Simulation summary

1. α-quartz SiO2(0001) with 9.7 geminal silanols per nm², one impact of a neutral 25 eV Ar atom, incident along the normal, on a line that passes 1.53 Å from O at the top and 1.77 Å from H 0.1 Å below the top, slab at 0 K, depths below the host's highest atom, negative above it: r2SCAN molecular dynamics (remark: the total energy wasn't well conserved; one trajectory, not a mean) ΔE_pot(t = 33.9 fs) 10.66 eV, ΔE_pot(t = 46.9 fs) 11.18 eV, ΔE_pot(t = 106 fs) 12.87 eV, ΔE_pot(t = 163.2 fs) 11.45 eV, ΔE_pot(t = 212.1 fs) 10.21 eV, ΔE_pot(t = 248.9 fs) 8.82 eV
2. the gas-phase reaction Ru(C5Me5)2 → Ru(C5Me5) + C5Me5: a collision-limit estimate on r2SCAN-D4//PBE0-D3(BJ) (remark: not checked against measurements) log10 of the upper-bound first-order rate constant (s⁻¹) in the high-pressure limit at 200 °C -40.3, log10 of the upper-bound first-order rate constant (s⁻¹) in the high-pressure limit at 300 °C -29.5, log10 of the upper-bound first-order rate constant (s⁻¹) in the high-pressure limit at 400 °C -21.9
3. HCl/RuAl(110) with mixed Al/Ru termination: r2SCAN+rVV10//rev-vdW-DF2 (remark: the same calculation in rev-vdW-DF2 missed its lab check; the slab's lower magnetic state isn't used) chemisorption or physisorption energy (negative if bound) -0.50 eV
4. α-Al2O3 (R-3c), Zr on Al's site next to Zr on Al's site, charge -1, spin 1/2, about Ci symmetry, nucleus: O with 2 Al at 1.74 to 1.83 Å and 2 Zr at 2.09 to 2.12 Å, 2.09 Å from the atom with the most spin, mean of 2 alike: HSE06 ¹⁷O A-tensor eigenvalue of smallest magnitude -5.24 MHz, intermediate-magnitude principal value of the ¹⁷O hyperfine tensor 5.65 MHz, ¹⁷O HFC principal value Aii (greatest in magnitude) 5.92 MHz, core spin-polarisation contribution to A_iso(¹⁷O) 2.49 MHz
5. amorphous Ga-Zn oxide (Ga:Zn = 1:1), Zn atom (bonded to 4 O; 2.44 Å from the defect) at interstitial H (charge +1; as a hydroxyl; nearest metals Ga at 2.3 Å, Zn at 2.4 Å, Zn at 2.5 Å, Ga at 2.7 Å and Ga at 2.8 Å): r2SCAN (remark: such values missed their lab check; a learned potential made the glass) nuclear quadrupole coupling constant C_Q of ⁶⁷Zn 23.8 MHz, quadrupolar asymmetry parameter ηQ 0.82
6. N2H4* → 2 NH2* on Pt(111): rev-vdW-DF2 (remark: this method missed its lab check; only an estimate, as no saddle converged) activation energy from the adsorbed reactant 0.58 eV, Ea,app (from the gas-phase reactant) -0.96 eV
7. Ru2Al3 (I4/mmm), free-standing 1.09 nm thick (110) film, 5 atomic layers, 300 K, current along [1-1-1]: PBEsol + non-self-consistent spin-orbit coupling on rescaled r2SCAN geometries (remark: not checked against measurements) ballistic conductance per unit width G/W 5.19 G₀/nm, Sharvin conductance per unit cross section GSh/A 0.370 ×10¹⁵ S/m², ballistic conductance per unit area relative to bulk 1.16, conductivity relative to bulk at the same constant relaxation time 0.789
8. aqueous reaction Zr(OH)3-NH2 + F⁻ (Zr–N cleavage, cluster model of an oxidized Zr nitride surface), 3 further explicit waters, etchant at 1 mol/L, a path on which the metal first binds the new group: ωB97M-V/SMD//B3LYP-D4 (remark: this method missed its lab check; includes the metal's uptake of water; the metal may hold too few waters) electronic energy of the first saddle point (Zr–F bond formation) measured from the separated reactants -131.4 kJ/mol
9. TS of the protolysis Ga(C2H5)2Cl(g) + HCl(g) → Ga(C2H5)Cl2(g) + C2H6(g), singlet path: ωB97X-D3(BJ) incipient H–C bond distance 1.54 angstrom, Mayer bond order of the forming H-C bond 0.25
10. isolated ZnO(10-10) slab of 6 cation planes built from the P6_3mc wurtzite phase, 2×1 cell, bare, doped with 1 Ca for Zn per 34 Å² cell, dopants in the second cation layer: r2SCAN+rVV10 (remark: not checked against measurements) mean bond-vector displacement upon doping in cation plane 1 from the face nearest the dopants 0.08 angstrom, mean bond-vector displacement upon doping in cation plane 2 from the face nearest the dopants 0.17 angstrom, mean bond-vector displacement upon doping in cation plane 3 from the face nearest the dopants 0.08 angstrom, mean bond-vector displacement upon doping in cation plane 4 from the face nearest the dopants 0.03 angstrom, mean bond-vector displacement upon doping in cation plane 5 from the face nearest the dopants 0.02 angstrom, mean bond-vector displacement upon doping in cation plane 6 from the face nearest the dopants 0.01 angstrom
11. bare, unpassivated (100) TiN, F atom (in F5W; bonded to W) of the adsorbed product of the step WF6 → WF5* + F*, coverage 0.86 per nm²: PBEsol ΔSCF on r2SCAN+rVV10 geometries (remark: its lab check passed, but had no case like this; the program warned about the relaxation's electronic state; the product may have lower forms) F 1s core-level binding energy (CLBE, Fermi-level reference, aligned to one measured peak) 684.22 eV
12. diamond cubic silicon (Fd-3m), (S(Si) + O(i)) complex, in its lowest form at each charge: DD-r2SCAN charge-state +1 relaxation volume, Fermi level pinned to the valence band edge 13.1 Å3, relaxation volume in charge state +1 with the Fermi level at the conduction band minimum 10.3 Å3, lowest (most negative or least positive) strain derivative of the formation energy among defect orientations, (001) biaxial tension, charge state +1, Fermi level at the valence band maximum -116 meV/%, biaxial strain coefficient of the defect formation energy ((001) plane, tensile positive), highest value over all orientations, charge state +1, Fermi energy at the valence-band edge -91 meV/%, strain sensitivity of the defect formation energy under [110] uniaxial tensile stress, signed minimum over orientations (q = +1, Fermi level at VBM) -149 meV/%, maximum strain derivative of the defect formation energy over orientations, uniaxial tension along [110], charge state +1, Fermi level at the VBM 40 meV/%
13. Hf0.5Zr0.5O2 in the polar orthorhombic phase (space group Pca2_1, No. 29) with uncompensated V_O on 1.56% of O sites, clamped to the polar phase's (111) plane at 0% biaxial strain, in its own lowest orientation, one quasi-random Hf16Zr16O63 cell: LDA (remark: not checked against measurements) shortest lattice parameter of the pseudocubic cell 5.000 angstrom, length of the middle pseudocubic axis 5.004 angstrom, pseudocubic long-axis length 5.196 angstrom
14. reaction Rh(cod)(Cp)* → Rh(cyclo[CCHCHCHCH])(cod)* + H* on Rh(211) precovered with 7.9 O per nm², 1.78 nm² cell, cod: 1,5-cyclooctadiene: RPBE//rev-vdW-DF2 (remark: the surface itself rearranges; the layer rearranges into a higher form than its reference, and a lower one may exist) Ea,app (from the gas-phase reactant) 3.32 eV, ΔEa,app (covered − clean), with gas-phase reference states 2.66 eV
15. hexagonal La2O3 (P-3m1), interstitial O next to interstitial O, charge -2, at a 6-fold site of O, C1 symmetry, atom: the defect's O nearest to La, with 6 La and 6 O as neighbours: r2SCAN Einstein frequency along the stiffest axis (all other atoms fixed) 393 cm-1, single-atom vibrational frequency along the axis of intermediate stiffness with all other atoms frozen 379 cm-1, Einstein-oscillator wavenumber ν̃_E for one atom vibrating along its axis of smallest force constant in an otherwise rigid lattice 311 cm-1
16. a bilayer of GaSe-type GaInS2 (S-Ga-In-S from the bottom) sliding from AbbA BccB to AbbA CaaC stacking, sites lettered from the bottom, anions in capitals: r2SCAN+rVV10 (remark: not checked against measurements; the shear stress is rough) peak interlayer shear stress (out of AbbA BccB stacking) 330 MPa
17. wurtzite ZnS with 41.7% Ca on the cation sublattice, stress-free, one quasi-random Zn28Ca20S48 cell: PBEsol (remark: not checked against measurements) stiffened longitudinal acoustic velocity along c 4.78 km/s
18. product complex of the gas-phase protolysis Cu(P(CH3)3)Cp + HCOOH → Cu(P(CH3)3)(HCOO) + CpH, singlet: ωB97X-D3(BJ) S − S(separated reactants) at 298 K and 1 bar -161.2 J/(mol K), sum of Hirshfeld charges on the atoms of the first reactant 0.46 e
19. cyclo[C(CHC)CHCHCHCH] adsorbed on Al-terminated Ni2Al3(10-11): rev-vdW-DF2 q_ads (Bader) -3.32 e, work-function difference between the surface with and without the adsorbate, one adsorbate per 1.21 nm² -0.08 eV, largest harmonic frequency of the adsorbed species 3107 cm-1
20. Ir at the Cu(111)/β-Si3N4(0001) coincidence interface, one solute atom per 0.50 nm², matched at 9:1 surface cells, rotated by 0°, Si3N4 strained by -0.3% and -0.3%: RPBE (remark: the same calculation in r2SCAN missed its lab check; an idealized interface, with no sites tried inside the Si3N4; the conductor would break within itself first; the fracture surfaces are metastable) Rice-Wang ΔW_sep per solute, solute retained on the cleaved Cu surface (< 0 embrittling) 0.36 eV
21. 2H-aluminum nitride, (Ca(Al) + Ca(Al)) complex, charge +1, spin 3/2, about C1 symmetry, nucleus: Al with 4 N at 1.85 to 1.90 Å, 3.54 Å from the atom with the most spin: HSE06 (remark: the ground state is unsure; the sign means little, as η is near 1) aluminum-27 nuclear quadrupole coupling eQV_zz/h 6.42 MHz, electric field gradient asymmetry parameter 0.90
22. SnF4(001), reaction Sn* + 4 F* + 2 NMe3(g) → Sn vacancy + SnF4(NMe3)2(g) at a top Sn atom (originally bonded to 6 F), 1.65 nm² cell: ωB97M-V//r2SCAN+rVV10 (remark: not checked against measurements) overall reaction energy, normalised to the number of atoms removed 1.37 eV
23. Al(C2H5)(CH3)Cl + Zn(C2H5)2 → Al(C2H5)2Cl + Zn(C2H5)(CH3) (gas-phase ligand exchange): ωB97M-V//ωB97X-D3(BJ) (remark: not checked against measurements; the saddle lies below the separated products) enthalpic barrier at 298 K from infinitely separated reactants along the singlet reaction path -55.7 kJ/mol
24. clean Si0.25Ge0.75(001)-2×1, band of the antisymmetric deformation of CH3 bonded to Si (2 modes per cell) at the reacting site after the step SiH3CH3(g) → SiH2CH3* + H* (at the two atoms of one dimer (bare Si and bare Si)), 2.5 nm² cell: r2SCAN+rVV10 (remark: the product may have lower forms) harmonic wave number of the lowest-energy mode in the band 1438 cm-1, highest harmonic frequency in the band 1443 cm-1
25. SiHCl2 adsorbed at 9.6 CO nm⁻² precoverage on the Si-terminated tetragonal WSi2(112) surface, 1.24 nm² cell: rev-vdW-DF2 (remark: the surface itself rearranges; the layer rearranges into a lower form than its reference; the layer has a lower arrangement that the search missed; the search may have missed a lower arrangement of the layer; may include a further rebuilding of the surface; the layer is metastable) shortest silicon-silicon bond from adsorbate to surface 2.37 angstrom, maximum Cl–Si bond distance in the adsorbate 2.08 angstrom, Si-H bond length of the adsorbed species 1.48 angstrom
26. Nd-doped m-HfO2 (P21/c), 6.25 cat% Nd, with 1.56% compensating O vacancies, clamped to the polar phase's (001) plane at 0% biaxial strain, in its own lowest orientation, one quasi-random Hf30Nd2O63 cell: r2SCAN+rVV10 (remark: not checked against measurements) relative energy with respect to the ferroelectric Pca2_1 film -16.2 meV per formula unit
27. α-AlF3(01-12) at its fivefold site, reaction Al* + 3 F* + 3 Hacnac(g) → Al vacancy + Al(acnac)3(g) + 3 HF(g) (acnac = 4-iminopent-2-en-2-olate) at a top Al atom (originally bonded to 5 F), 1.92 nm² cell: ωB97M-V//r2SCAN+rVV10 (remark: r2SCAN+rVV10 missed its lab check on which materials etch) overall reaction energy, normalised to the number of atoms removed 4.96 eV
28. O vacancy near the interface of amorphous Al2O3 on single-layer MoS2, 2.1 Å into the amorphous Al2O3 from interface 1, at a site bonded to 3 Al: TASK (remark: one site in one model; a metastable level in HSE06; not converged with the cell's size; the same calculation in HSE06 missed its lab check) energy separation from the monolayer MoS2 VBM up to the (+1/0) transition level 1.72 eV
29. Zn4SeS3 (P-43m), Ni on Zn's site, an ordered alloy: r2SCAN with HSE06 band edges (remark: such peaks were too low in GaN; this method missed its lab check on levels) luminescence peak if a centre of charge -1 captures a hole radiatively 1.85 eV
30. single Sb atom on freestanding monolayer 1H-WS2 with one W and three adjacent S atoms removed from the upper face, where it lands from above: r2SCAN+rVV10 shortest Sb–S interatomic distance 2.66 angstrom
31. the transition state of the gas-phase protolysis BBr3 + CH3CH2OH → BBr2OCH2CH3 + HBr, singlet path: ωB97X-D3(BJ) modulus of the imaginary frequency ω‡ 943 cm-1, sum of Hirshfeld charges on the atoms of the first reactant -0.23 e
32. amorphous InGaZnO4 with 6.9 OH/nm², band of the torsion of CH3 bonded to C (mixed with the skeletal bend at N bonded to two C and Si; one mode per cell) at the reacting site before the step O-SiH2(NEt2)* + H2O → O-SiH2(OH)* + HNEt2 (earlier: SiH2(NEt2)2 binds at O-H and loses NEt2 as HNEt2), 1.2 nm² cell: rev-vdW-DF2 (remark: not checked against measurements; one small patch, and a learned potential made the glass) IR intensity per cell with the field normal to the surface 1.8 km/mol